Computed values

Formula; Space group; Theory; Remark; net spin moment [μB/atom]
PaSmO4; I4_1/amd; r2SCAN; 4f moments left out; 0.00